Computed values

HSE06 hybrid DFT gives Al2 As1 In2 N1 P2 in Pm, No. 6 (remark: doubtful: it includes the strain energy of another functional's geometry) an energy of mixing from Al4NP2As and In4NP2As in the Pm structure of -48.88 meV/atom.